DFT (PBEsol) run on trigonal NiPd2IrSi2 (space group P3m1, #156) finished: formation enthalpy = -0.53 eV atom⁻¹
MACE-MPA-0 (machine-learned potential) run on orthorhombic VScSi4 (space group F222, #22) finished: formation enthalpy = -0.37 eV atom⁻¹
vdW-DF-cx run on MoO3-II, sheet, 1 ML finished: formation enthalpy = -1.97 eV atom⁻¹
DFT-LDA run on orthorhombic PtK2S2 (space group Immm, #71) finished: formation enthalpy = -1.07 eV atom⁻¹
DFT (PBE) run on PbCdHgZn3Se6 (space group Cm) finished: formation enthalpy = -0.52 eV atom⁻¹
PET-MAD-S 1.6+D3(BJ) (machine-learned potential) run on TiSiC2 (space group R3m) finished: formation enthalpy = -0.22 eV atom⁻¹
DFT-LDA run on 1T-TiSe2, sheet, 1 ML finished: formation enthalpy = -1.09 eV atom⁻¹
PET-OMat-S (machine-learned potential) run on HfZrSn2N4Cl4, sheet finished: formation enthalpy = -1.09 eV atom⁻¹
PBE+D3(BJ) run on monoclinic SiGeN2O (space group P21, #4) (remark: doubtful: it includes the strain energy of another functional's geometry) finished: formation enthalpy = -1.15 eV atom⁻¹
DFT (PBE) run on orthorhombic MoW2Si6 (space group Immm, #71) finished: formation enthalpy = -0.39 eV atom⁻¹
DFT (PBE) run on rhombohedral ScF3 (space group R-3c, #167) finished: formation enthalpy = -3.97 eV atom⁻¹; vs experimental value: ScF3 (Pm-3m): formation enthalpy -389.4 kcal/mol (298 K)
DFT (PBE) run on cubic AlCo2O4 (space group Fd-3m, #227) finished: formation enthalpy = -1.52 eV atom⁻¹
WC run on tetragonal Ni2BaP2 (space group I4/mmm, #139) (remark: doubtful: it includes the strain energy of another functional's geometry) finished: formation enthalpy = -0.86 eV atom⁻¹
PBE+D3(BJ) run on Bi4Sb2Te9 (space group C2/m), sheet, 1 layer finished: formation enthalpy = -0.10 eV atom⁻¹
PBE+D3 run on rhombohedral ordered In0.5Ga0.5Se0.5Te0.5 (space group R3m, #160), sheet, 1 ML (remark: doubtful: it includes the strain energy of another functional's geometry) finished: formation enthalpy = -0.39 eV atom⁻¹
DFT (PBEsol) run on MgCd2ZnS4 (space group P3m1) finished: formation enthalpy = -0.86 eV atom⁻¹
DFT (PBE) run on SnC3Si12 (space group P3m1) finished: formation enthalpy = 0.30 eV atom⁻¹
vdW-DF-cx run on 1T-HfS2 (space group P-3m1), sheet, 1 layer finished: formation enthalpy = -1.71 eV atom⁻¹
revTPSS run on YSc4N5 (space group Immm) (remark: doubtful: it includes the strain energy of another functional's geometry) finished: formation enthalpy = -1.93 eV atom⁻¹
r2SCAN meta-GGA run on trigonal SnCdPbTe3 (space group P3m1, #156) finished: formation enthalpy = -0.38 eV atom⁻¹
PET-MAD-S 1.6+D3(BJ) (machine-learned potential) run on orthorhombic IrTaTe4 (space group Pmn21, #31), sheet, 1 ML finished: formation enthalpy = -0.32 eV atom⁻¹
DFT (PBE) run on orthorhombic Li4C2PN3 (space group Amm2, #38) (remark: doubtful: it includes the strain energy of another functional's geometry) finished: formation enthalpy = -0.48 eV atom⁻¹
r2SCAN+rVV10 run on orthorhombic Au2SO4 (space group Fddd, #70), sheet, 1 ML (remark: doubtful: it includes the strain energy of another functional's geometry) finished: formation enthalpy = -0.60 eV atom⁻¹
DFT-LDA run on Sn2PbSiGe4 (space group Pm) finished: formation enthalpy = 0.14 eV atom⁻¹
DFT (PBEsol) run on trigonal ordered Sc0.5In0.5N (space group P3m1, #156) finished: formation enthalpy = -0.87 eV atom⁻¹
DFT-LDA run on monoclinic ordered Hf0.5Zr0.5Cl4 (space group P2, #3) (remark: doubtful: it includes the strain energy of another functional's geometry) finished: formation enthalpy = -2.02 eV atom⁻¹
DFT (PBE) run on orthorhombic GeSc2Se2S2 (space group Imm2, #44) finished: formation enthalpy = -1.25 eV atom⁻¹
rev-vdW-DF2 run on monoclinic Bi5SbSeTe8 (space group Cm, #8) (remark: doubtful: it includes the strain energy of another functional's geometry) finished: formation enthalpy = -0.23 eV atom⁻¹
WC run on monoclinic Ga4ScYN6 (space group Cm, #8) (remark: doubtful: it includes the strain energy of another functional's geometry) finished: formation enthalpy = -0.85 eV atom⁻¹
PET-OMAD-S (machine-learned potential) run on orthorhombic PdPtGeSi (space group Pmc21, #26) finished: formation enthalpy = -0.59 eV atom⁻¹
MACE-MPA-0+D3(BJ) (machine-learned potential) run on Te6O11Br2 (space group Cmcm) finished: formation enthalpy = -1.20 eV atom⁻¹
DFT (PBE) run on tetragonal SnCs2ClI5 (space group I4mm, #107) finished: formation enthalpy = -1.17 eV atom⁻¹